Computed values

Ti(OMe)4 adsorbed on bare TiN(100), intact molecule, surface coverage 0.86 nm^-2
functional: r2SCAN+rVV10
shortest bond from adsorbate O to surface Ti: 2.12 Å
shortest bond from adsorbate Ti to surface N: 1.89 Å
largest change in Ti-O bond length on adsorption: 0.182 Å

O2 adsorbed on bare C54-TiSi2(001), coverage 0.64 per nm², intact
functional: rev-vdW-DF2
remark: the thin slab distorts; the surface is metastable, as it has a lower form; at best metastable, as a reacted form is lower in r2SCAN+rVV10
shortest bond from adsorbate O to surface Ti: 1.90 Å